First-principles data

beta-aluminum titanate, uniaxial [010] strain of +1.2% by DFT-PBEsol -> lowest optical phonon at the zone centre (negative if imaginary) 163.3 cm⁻¹, mean electronic relative permittivity 4.162, long-wavelength refractive index (mean over directions) 2.040 [lab value: unstrained Al2TiO5 (Cmcm): refractive index 2.025 (at 589 nm, least principal value)]
AuRu (#70) by DFT-r2SCAN -> calculated band gap 0.00 eV